Calculations on a boron interstitial (B_i) in Pd21Rh3Y8 (space group Fm-3m, No. 225) with r2SCAN meta-GGA yield an E_bind (single B interstitial) of 3.08 eV, a volume change on inserting one B atom of 4.7 Å^3 and a change in total cell magnetisation on addition of one boron atom of 2.72 μ_B.